Computed values

r2SCAN run on Ca2HfP4Ti (P2/m, No. 10) finished: interband ε2 (3 eV) = 9.0, interband ε2 (5 eV) = 10